Simulation summary

Compound, System, Theory, Remark, Result
"amorphous SiO2 with a methylated surface, used as a model of SiOCH, having 2.8 Si-CH3 and 1.4 OH per square nanometer", "reaction Hhfac → hfac* + H* (by O-H scission, opening one of the surface's Si-O bonds; Hhfac = hexafluoroacetylacetone (enol)), 1.45 nm² cell", ωB97M-V//r2SCAN+rVV10, r2SCAN+rVV10 missed its lab check on barriers; one patch of a glass that a learned potential made; the slab may have a lower form, activation barrier from the adsorbed state 1.74 eV; apparent activation energy relative to the separated reactants 0.86 eV
SbCl5 (solid), "molecular crystal, space group C2221", PBE0-D4//rev-vdW-DF2, the same calculation in rev-vdW-DF2 missed its lab check on differences between like compounds, electronic energy change on sublimation (no vibrational terms) 63.3 kJ/mol; molar enthalpy of sublimation at T = 298 K 58.4 kJ/mol; D4 term of the sublimation energy excluding zero-point and thermal effects 71.5 kJ/mol